Computed values

1. oxygen adatom on CO-precovered ruthenium (0001) (7.9 × 10¹⁴ CO per cm²), simulation cell of 1.02 nm² in the surface plane: r2SCAN+rVV10//rev-vdW-DF2 (remark: the same calculation in rev-vdW-DF2 missed its lab check on clean surfaces) energy of formation from H2O(g) and H2(g) -0.30 eV, ΔE_ads relative to the clean surface (positive = weaker adsorption) 0.43 eV
2. Si(CH3)(OC(CH3)(CHC(CH3)(O))) adsorbed on Mo(110): optB88-vdW//rev-vdW-DF2 (remark: the same calculation in rev-vdW-DF2 missed its lab check) formation energy ΔE_f with respect to gaseous CH4, SiH4, H2O and H2 1.60 eV
3. SiHOC(CH3)(CHC(CH3)(O)) on the (211) surface of rhodium: RPBE//rev-vdW-DF2 (remark: the same calculation in rev-vdW-DF2 missed its lab check; a bond is so stretched that an adsorbate may be little more than its pieces; some starts fell apart, so it may be short-lived) formation energy ΔE_f with respect to gaseous CH4, H2O, SiH4 and H2 4.43 eV
4. substitutional N on the O site in amorphous In-Ga-O (In:Ga = 1:2), site: O, original bonds: Ga 1.88/1.94/2.03/2.07 Å, Fermi level: CBM, reference states: ½N2 and ½O2: r2SCAN (remark: a learned potential made the glass; not checked against measurements, and a related check on crystals missed; one site in one model) formation energy of the defect in the +1 charge state 5.93 eV, formation energy of the defect in the -1 charge state 4.20 eV